Simulation summary

## AgZnInTe3 (Cm)
r²SCAN+rVV10 results
κ_lat along the a axis at 300 K from the phonon Boltzmann equation in r2SCAN: 2.19 W m-1 K-1
b-axis κl at T = 300 K obtained by solving the BTE with the r²SCAN functional: 2.67 W m-1 K-1
κL,c(300 K) from DFT (r2SCAN) + phonon BTE: 2.13 W m-1 K-1
phonon mean free path at 50% cumulative lattice thermal conductivity at 300 K (BTE, r2SCAN): 70.5 nm
r2SCAN-BTE orientationally averaged lattice thermal conductivity at 300 K in the isotopically pure limit: 2.36 W m-1 K-1
four-phonon contribution to the total scattering rate of heat-carrying phonons at 300 K (BTE, r2SCAN): 29.0 %

## K2LiVO4 (C2/m)
DFT (r2SCAN) results
κ_lat along the a axis at 300 K from the phonon Boltzmann equation in r2SCAN: 1.32 W m-1 K-1
b-axis κl at T = 300 K obtained by solving the BTE with the r²SCAN functional: 1.08 W m-1 K-1
κL,c(300 K) from DFT (r2SCAN) + phonon BTE: 1.07 W m-1 K-1
phonon mean free path at 50% cumulative lattice thermal conductivity at 300 K (BTE, r2SCAN): 4.1 nm
r2SCAN-BTE orientationally averaged lattice thermal conductivity at 300 K in the isotopically pure limit: 1.16 W m-1 K-1
four-phonon contribution to the total scattering rate of heat-carrying phonons at 300 K (BTE, r2SCAN): 34.0 %